When TiSnTaS6 (P3m1) is calculated with BEEF-vdW (remark: doubtful: it relaxed to a cell whose proportions differ from the given one's by over 8%), the electronic density of states near the Fermi level (within about 0.2 eV) is 0.337 states/eV per atom.
We ran LDA on NbWAl (Imma) and found that its electronic density of states near the Fermi level (within about 0.2 eV) is 0.634 states/eV per atom.